First-principles data

We ran TASK on hexagonal zinc selenide (+1.8% shear strain between [11-20] and [1-100]) and found that its calculated direct band gap is 2.901 eV. Experiment gives unstrained ZnSe (wurtzite, P63mc) a band gap of 2.8 eV (0 K, direct).

We ran r2SCAN+D3(BJ) on Al2AgCuC2O2Cl8 (#1) (+1.5% uniaxial strain along [010], other dimensions held) and found that its calculated direct band gap is 3.931 eV.

When LaFBr2 (#194) (-0.75% uniaxial strain along [11-20]) is calculated with HSE06+D3, the calculated direct band gap is 5.107 eV, the strain energy is 0.406 meV per atom and the stress along the uniaxial loading direction (positive for tension) is -0.559 GPa.

We ran DFT-HSE06 on PtSnZr2S8 (#156) (on the lattice of Ti2SnPtS8) and found that its calculated direct band gap is 1.992 eV.

We ran DFT-HSE06 on Bi2SrO6 (#162) (+3% biaxial strain in the (10-10) plane) and found that its calculated direct band gap is 2.951 eV, its strain energy is 10.93 meV per atom and its mean biaxial stress (tension positive) is 3.558 GPa.

When La2Hf2O7 (lanthanum hafnate) (#12) is calculated with GW (G0W0 from r2SCAN), the calculated direct band gap is 5.913 eV.

When MgPo (magnesium polonide) (#216) is calculated with DD-RSH-CAM, the calculated direct band gap is 2.072 eV.

We ran DFT-PBEsol on Lu2Ba2O5 (#123) and found that its calculated direct band gap is 2.080 eV.